DFT results

1. CaPbTe2 [R-3m, no. 166]: r²SCAN+rVV10 density 6.23 g/cm³, energy above competing phases 25 meV/atom, cohesive energy 3.75 eV/atom
2. CaZn2Se3 [Cc, no. 9]: r²SCAN+rVV10 density 4.36 g/cm³, energy above competing phases 164 meV/atom, cohesive energy 3.45 eV/atom